Calculated properties

Within r2SCAN+U, the (01-1) surface of Zn3V4(PO4)6 (No. 2) (terminated by 2 O over P, VO2, PO, 2 O, V, PO2, ZnO and O, from the bulk band edges) is found to have an electron affinity of 5.10 eV. The (010) surface of LaV3O9 (No. 11) (terminated by O over V, from the bulk band edges) was studied in HSE06, where its electron affinity equals 4.60 eV. Within r2SCAN, the (110) surface of CaTaO2N (No. 26) (terminated by O (out of Ca2ON) over Ta, ON, Ca2N (out of Ca2ON) and O, from the bulk band edges) is found to have an electron affinity of 1.87 eV. The (110) surface of MgSnSb2 (No. 122) (terminated by MgSnSb2 over MgSnSb2, from the bulk band edges) was studied in HSE06, where its electron affinity equals 4.05 eV. The (110) surface of wurtzite-derived Zn2PN3 (terminated by a half-occupied layer of Zn over N, from the bulk band edges) was studied in r2SCAN, where its electron affinity equals 2.80 eV. The (001) surface of C5H3ClCuNS (No. 14) (terminated by H over H, C (out of CH), C (out of CN), Cl (out of CSCl), C, C, CS (out of CSCl), N (out of CN), H (out of CH), Cu and H, from the bulk band edges) was studied in HSE06, where its electron affinity equals 2.69 eV. The (101) surface of Ho3PON4 (I4/mcm) (ending in half a plane of ON2 over Ho, N, HoP, N, Ho, ON2 and Ho, from the bulk band edges) was studied in r2SCAN (remark: 4f levels left out), where its electron affinity equals 2.66 eV. The (11-20) surface of GaAlF6 (R-3) (ending in 2 F over F, from the bulk band edges) was studied in r2SCAN, where its electron affinity equals 5.11 eV. The (0001) surface of Bi6MnSe10 (R-3m) (ending in Se over Bi, Se, Bi, Se, Se, Bi and Se, from the bulk band edges) was studied in HSE06, where its electron affinity equals 4.88 eV. The (10-11) surface of Al2(CN2)3 (No. 167) (terminated by N over CN, from the bulk band edges) was studied in r2SCAN, where its electron affinity equals 4.34 eV. Within r2SCAN, the (2-1-11) surface of BiB2O4F (No. 145) (terminated by O over O and O, from the bulk band edges) is found to have an electron affinity of 2.39 eV. Within r2SCAN, the (110) surface of BaH2TeO2F4 (No. 31) (terminated by a half-occupied layer of H2F2 over F, from the bulk band edges) is found to have an electron affinity of 1.44 eV. The (0001) surface of ordered Ga0.5Al1.5O3 (No. 148) (terminated by Al over 3 O, Al and Al, from the bulk band edges) was studied in r2SCAN, where its electron affinity equals 1.28 eV. Within HSE06, the (110) surface of La4N2Se3 (No. 15) (terminated by LaN over Se, from the bulk band edges) is found to have an electron affinity of 2.31 eV. The (111) surface of YSc5N6 (No. 12) (terminated by Sc2N2 over YScN2, from the bulk band edges) was studied in r2SCAN, where its electron affinity equals 3.18 eV. Within r2SCAN+rVV10, the (001) surface of CdBe4Te5 (No. 119) (terminated by a half-occupied layer of Cd over Te, from the bulk band edges) is found to have an electron affinity of 2.07 eV. The (110) surface of Cu3POSe3 (No. 8) (terminated by a half-occupied layer of Se over Cu, from the bulk band edges) was studied in r2SCAN, where its electron affinity equals 4.53 eV. The (001) surface of KNOF2 (No. 62) (terminated by O over K, from the bulk band edges) was studied in r2SCAN, where its electron affinity equals 3.03 eV. The (001) surface of CsErSiS4 (No. 19) (terminated by Cs over S, from the bulk band edges) was studied in HSE06 (remark: 4f levels left out), where its electron affinity equals 0.30 eV. The (101) surface of YCu2O4 (No. 88) (terminated by O over YO, from the bulk band edges) was studied in HSE06, where its electron affinity equals 4.42 eV. Within HSE06, the (101) surface of AgPb4O4Cl (P4/n) (ending in Pb over OCl and AgPb, from the bulk band edges) is found to have an electron affinity of 2.96 eV. Within r2SCAN, the (13-3) surface of MgZn2O3 (No. 9) (terminated by MgZn2O3 over MgZn2O3, from the bulk band edges) is found to have an electron affinity of 3.94 eV. The (001) surface of SrTaF7 (No. 11) (terminated by a half-occupied layer of F over a half-occupied layer of F and TaF2, from the bulk band edges) was studied in r2SCAN, where its electron affinity equals 3.86 eV. Within HSE06, the (110) surface of ZnAlON (No. 26) (terminated by ZnAlON over ZnAlON, from the bulk band edges) is found to have an electron affinity of 3.07 eV.